First-principles data

formula; space group; theory; size of the spin moment per manganese atom with spin-orbit interaction included [μB]
MnPd2Pt8; C2/m; r²SCAN; 4.02